r2SCAN+D3(BJ)-ATM run on ScVO3 (R3c) finished: net magnetization = 0.4 Bohr magnetons per atom
DFT-LDA run on Mn2SnS4 (Cmmm) finished: net magnetization = 0.0 Bohr magnetons per atom
PBEsol+SOC run on TiCo3Al2 (P4/mmm) finished: net magnetization = 0.1 Bohr magnetons per atom
DFT-LDA run on Ni3In (P63/mmc), -2.4% uniaxial strain along [1-100] finished: net magnetization = 0.1 Bohr magnetons per atom